Computed values

tetragonal SrCuPtGe2 (space group I-4m2) | DFT (PBEsol) | formation enthalpy: -0.6 eV per atom
tetragonal Ti5WGa2 (space group I4/mmm) | DFT (PBEsol) | formation enthalpy: -0.3 eV per atom
rhombohedral TiZrSnSe6 (space group R3) | hybrid DFT (HSE06) (remark: doubtful: it includes the strain energy of another functional's geometry) | formation enthalpy: -1.0 eV per atom
triclinic Al2IClBr4 (space group P1) | r²SCAN+D3(BJ) | formation enthalpy: -1.4 eV per atom
tetragonal In2Al3PAs4 (space group I-4m2) | rVV10 (remark: doubtful: it includes the strain energy of another functional's geometry) | formation enthalpy: -0.4 eV per atom
half-Heusler ZrPdGe (space group F-43m) | PET-OMAD-S (machine-learned potential) | formation enthalpy: -0.8 eV per atom
monoclinic In2AlGaS2Se2 (space group Pm) | r²SCAN+D3(BJ) | formation enthalpy: -0.8 eV per atom
monoclinic Ni2Pt2Al (space group C2/m) | optB88-vdW (remark: doubtful: it includes the strain energy of another functional's geometry) | formation enthalpy: -0.5 eV per atom
hexagonal Zr3RhGa3Ge2 (space group P-62m) | r²SCAN+SOC (remark: doubtful: it includes the strain energy of another functional's geometry) | formation enthalpy: -0.7 eV per atom
monoclinic MgCdZn2Te2S2 (space group Cm) | PBEsol+D3(BJ) (remark: doubtful: it includes the strain energy of another functional's geometry) | formation enthalpy: -0.6 eV per atom
rhombohedral CuGePSe (space group R3m) | hybrid DFT (HSE06) | formation enthalpy: -0.2 eV per atom
orthorhombic In3PAsSb (space group C2221) | hybrid DFT (HSE06) | formation enthalpy: -0.3 eV per atom
SrCd2Bi2 (space group P-3m1) | hybrid DFT (HSE06) | formation enthalpy: -0.5 eV per atom
LiK3S2 (space group P-4m2) | MACE-MPA-0 (machine-learned potential) | formation enthalpy: -1.0 eV per atom
NbCuAg (space group P63/mmc) | RPA@r²SCAN | formation enthalpy: 0.1 eV per atom
tetragonal TiMoN (space group P4/nmm) | r²SCAN+rVV10 | formation enthalpy: -1.2 eV per atom
Hf2TaNi (space group P4/mmm) | optB88-vdW (remark: doubtful: it includes the strain energy of another functional's geometry) | formation enthalpy: -0.2 eV per atom
Pt3ZnGa2 (space group P4/mmm) | hybrid DFT (HSE06) | formation enthalpy: -0.7 eV per atom
rhombohedral BaCaBiSbO6 (space group R3) | r²SCAN+D3(BJ) | formation enthalpy: -2.3 eV per atom
BaY (space group Cmmm) | DFT (PBEsol) | formation enthalpy: 0.3 eV per atom
LiAl2NbO6 (space group R3) | DFT (r2SCAN) | formation enthalpy: -3.0 eV per atom
tetragonal HfTaNbRu3 (space group P4mm) | r²SCAN+rVV10 | formation enthalpy: -0.5 eV per atom
tetragonal Mg4PtCu (space group I422) | BLYP | formation enthalpy: -0.5 eV per atom
trigonal TaVMoS6 (space group P3m1) | HSE06+D3(BJ) (remark: doubtful: it includes the strain energy of another functional's geometry) | formation enthalpy: -1.1 eV per atom
CoNi3Fe2 (space group P2/m) | SevenNet-l3i5 (machine-learned potential) | formation enthalpy: -0.1 eV per atom
CdSnAsSb (space group R3m) | hybrid DFT (HSE06) | formation enthalpy: -0.1 eV per atom
Fr2NaTlF6 (space group Fm-3m) | hybrid DFT (HSE06) | formation enthalpy: -2.5 eV per atom
orthorhombic TiZnSi (space group Cmcm) | r²SCAN+SOC | formation enthalpy: -0.4 eV per atom
tetragonal Na3BiS4 (space group I-42m) | PBEsol+D3 (remark: doubtful: it includes the strain energy of another functional's geometry) | formation enthalpy: -0.7 eV per atom
monoclinic KRbSiF2Cl4 (space group Cm) | BLYP (remark: doubtful: it includes the strain energy of another functional's geometry) | formation enthalpy: -2.0 eV per atom
Ga2Al3Sb5 (space group Imm2) | DFT-LDA | formation enthalpy: -0.1 eV per atom
trigonal Mo2C (space group P-3m1) | DFT (r2SCAN) | formation enthalpy: -0.1 eV per atom [expt.: Mo2C (β, hexagonal, P63/mmc): formation enthalpy -46 kJ/mol (298 K)]